monoclinic Sr₂ZrSnO₆ in P2₁/c
functional: DFT-LDA
calculated smallest direct gap: 4.030 eV

ScHfNO2 in I212121, +2% biaxial strain in the (001) plane, other dimensions held
functional: sX-LDA
calculated smallest direct gap: 3.468 eV